DFT results

Al$_5$Zn$_2$Mo(0001) surface (P3), slab: large by r²SCAN → adsorption energy of F by r2SCAN -0.94 eV